Calculated properties

Task: estimate the PBEsol result for a 2D sheet of InPbClI2.
Answer: electron affinity χ 3.5 eV

Q: What does PBEsol give for a (110)-oriented surface of Tl2Cu2GeTe4 [Fmm2] (12.4 Å film)?
A: The electron affinity χ is 4.4 eV.

Q: What does HLE17 give for the (10-10) surface of Ba2SrS3 [P-3m1] (15.2 Å film)?
A: The electron affinity χ is 2.5 eV.

Q: What does N12 give for a (100)-oriented surface of CsCaMnCl6 [C2] (13.8 Å film)?
A: The electron affinity χ is 5.8 eV.

Q: What does optB86b-vdW give for a (10-11)-oriented surface of KTaO3 [R-3] (13.6 Å film)?
A: The electron affinity χ is 1.7 eV.

Q: What does HSE06 give for a (100)-oriented surface of CsTl2NbTe4 [I-42m] (8.2 Å film)?
A: The electron affinity χ is 3.6 eV.

Q: What does vdW-DF2 give for a (001)-oriented surface of LuBiO4 [P2/c] (5.4 Å film)?
A: The electron affinity χ is 6.3 eV.

Task: estimate the LDA result for a (100)-oriented surface of Hg3STe2 [Cmc21] (20.0 Å film).
Answer: electron affinity χ 4.8 eV

Q: What does optB88-vdW give for a 2D sheet of ordered W0.4Mo0.6S1.2Se0.8 [Cm] (1 layer)?
A: The electron affinity χ is 4.2 eV.

Q: What does r²SCAN+D3(BJ) give for a (100)-oriented surface of SrMgZn2F8 [Cmmm] (10.1 Å film)?
A: The electron affinity χ is 4.3 eV.

Q: What does optPBE-vdW give for a (010)-oriented surface of SrMg3SnN4 [Cm] (6.9 Å film)?
A: The electron affinity χ is 3.9 eV.

Q: What does HSE06 give for a (11-20)-oriented surface of InGaNAs [R3m] (3.7 Å film)?
A: The electron affinity χ is 3.5 eV.

Q: What does HSE12s give for a (110)-oriented surface of CsPbI3 [Cmcm] (9.0 Å film)?
A: The electron affinity χ is 2.9 eV.

Q: What does r²SCAN+D3(BJ) give for a sheet of LaHBr2 [P63/mmc] (2 layers)?
A: The electron affinity χ is 3.1 eV.

Q: What does PBEsol give for a (001)-oriented surface of ordered In0.5GaAl0.5S3 [C2/c] (9.3 Å film)?
A: The electron affinity χ is 4.9 eV.

Task: estimate the HSE06 result for a (010)-oriented surface of Y2Zr2O7 [C2/m] (9.4 Å film).
Answer: electron affinity χ 1.7 eV